We ran SCAN on alpha-NaFeO2-type SrHfN$_{2}$ ((0001) plane strained biaxially by +1%) and found that its calculated band gap E$_{g}$ is 0.6 eV. We ran HISS+SOC on Ta$_{2}$WB$_{2}$ [No. 127] and found that its calculated band gap E$_{g}$ is 0.0 eV.